First-principles data

An O atom (bonded to 2 In and 1 Ga; 3.77 Å from the defect) at an O vacancy holding two H (charge 0; as two H on metals; the missing O was bonded to 2 In, 1 Ga and 1 Zn; nearest metals In at 1.8 Å, Ga at 2.1 Å, Zn at 2.4 Å, In at 2.4 Å and In at 3.4 Å) in amorphous In-Ga-Zn oxide (In:Ga:Zn = 2:3:1) was studied in LAK on r²SCAN geometries (remark: such values missed their lab check; a learned potential made the glass), where its ¹⁷O quadrupolar coupling constant C_Q equals 5.04 MHz.
the surface reaction Ni(CH2CHCH2)_ads → Ni(CH2CHCH)_ads + H_ads on NiSi(111), Ni/Si termination was studied in harmonic transition-state theory on RPBE//rev-vdW-DF2 (remark: the barrier may be too low, as DFT didn't follow the whole path), where its log10 k_f(200 °C) in s⁻¹ equals -0.3, its log10 k_f(300 °C) in s⁻¹ equals 2.1, its log10 k_f(400 °C) in s⁻¹ equals 3.7 and its common logarithm of the rate constant of the back reaction in s⁻¹ per site, at 300 °C and unit coverages equals 1.5.
the gas-phase reaction SnF2(OH)2 → SnF2(OH) + OH was studied in ωB97M(2)//PBE0-D3(BJ) (remark: not checked against measurements), where its bond dissociation enthalpy (BDE) at 298 K equals 368.9 kJ mol⁻¹.
the first saddle point on the reaction path for Zr–O bond rupture by H2SO4 in water-solvated Zr(OH)3-OZr(OH)3 (cluster model for ZrO2) (3 further explicit waters, etchant at 1 mol/L, its parts already together, a path on which the metal first binds the new group; at this point: Zr-O forms) was studied in ωB97M-V/SMD//B3LYP-D4, where its Zr-O WBO (bond to leaving group) equals 0.51, its IAO charge on the central Zr atom equals 1.79 e, its IAO partial charge of the leaving oxygen atom equals -0.81 e and its Wiberg bond index of the forming Zr–O bond equals 0.09.
The reaction O-Hf(MeCp)2(OMe)* + H2O → O-Hf(MeCp)(OH)(OMe)* + MeCpH (co-reactant's ligand exchange; following O-H* + Hf(MeCp)2Me(OMe) → O-Hf(MeCp)2(OMe)* + CH4; the grafted Hf is bonded to one O of the surface) on α-cristobalite SiO2(101) with 4.9 single Si-OH groups per nm² (1.63 nm² supercell) was studied in ωB97M-V//r²SCAN+rVV10 (remark: r2SCAN+rVV10 missed its lab check on barriers; a higher saddle may lie on the way), where its activation energy with respect to the adsorbed reactant equals 1.38 eV, its transition-state energy relative to the separated reactants equals 0.70 eV, its reverse activation energy from the adsorbed products equals 0.91 eV and its overall barrier height, largest energy difference between any state and a later, higher one, counting desorption equals 1.38 eV.
tungsten at the (10-13)[1-210] symmetric tilt grain boundary in hcp ruthenium (1 solute atom per 0.67 nm²) was studied in DFT-PBEsol (remark: only its sign in r2SCAN was checked against measurements), where its Rice-Wang change in work of separation per solute atom, solute at its most stable site on either fracture surface (negative if embrittling) equals 0.05 eV.
The reaction SiH3* → SiH2* + H* (decomposition of an adsorbed fragment; the group's H moves to a surface Ge atom that is three or more bonds from its site, and its Si atom bonds to a surface Ge atom that is two bonds from its site) at the two atoms of one dimer (Ge-SiH3 and Ge-H) on otherwise clean 1 ML Ge/Si(001)-(2×1) (2.36 nm² supercell) was studied in rev-vdW-DF2//r²SCAN+rVV10 (remark: not checked against measurements; a state with two lone dangling bonds may have a lower, spin-polarized form), where its reaction energy equals 0.46 eV.
Within r²SCAN on r²SCAN+rVV10 geometries, a surface Cl atom (bonded to Sn of the adsorbate; 0.3 Å below the adsorbate-free surface's top heavy atom) beside reacted Sn(NMe2)4 (split into C4H12Cl2N2Sn (with Cl2 from the slab, with no bond to the surface) and 2 × C2H6N (on Si)) on Si(100)-(2×1) with the dangling bond of every dimer atom saturated by one Cl (at a coverage of 0.85/nm²) (remark: other products may be lower) is found to have a Bader effective charge of chlorine in the ground state of -0.58 e and a Bader charge on core-ionised Cl, counting the hole's positive charge of 0.02 e.
Germanium on the nitrogen site in w-AlN (charge +1, spin 1, about Cs symmetry, nucleus: N with 4 Al at 1.87 to 1.91 Å, 3.14 Å from the atom with the most spin, mean of 2 alike) was studied in DD-PBE0 on HSE06 geometries, where its isotropic ¹⁴N hfcc equals 6.53 MHz, its ¹⁴N dipolar HFCC A_dip (A∥ = A_iso + 2A_dip) equals 2.07 MHz, its ¹⁴N quadrupole coupling constant e²qQ/h equals 0.30 MHz and its site spin magnetisation (Voronoi-cell integration) equals 0.077 electrons.
Gd-doped polar orthorhombic Hf0.5Zr0.5O2 (Pca2₁) with Gd on 6.25% of cation sites and charge-compensating vacancies on 1.56% of O sites ((111)-oriented film at +1% biaxial strain, single Hf15Zr15Gd2O63 special quasirandom structure) was studied in r²SCAN+rVV10 (remark: not checked against measurements; 4f levels left out), where its calculated band gap E_g (counting any defect levels) equals 3.79 eV.
Bis(ethylcyclopentadienyl)ruthenium adsorbed on a full inhibitor layer of acetic acid (bound by AcOH → C2H3O2* + ½ H2; 6.8 per nm²) on bare Co(0001) (1.47 nm² cell) was studied in r²SCAN+rVV10 (remark: not checked against measurements), where its ΔE_ads for the molecularly adsorbed state (negative = stable) equals -0.50 eV.
Molybdenum at an interstitial site in Ti2AlC (P63/mmc) was studied in PBEsol on r²SCAN geometries (remark: not checked against measurements), where its solution energy of Mo relative to bulk Mo equals 2.28 eV.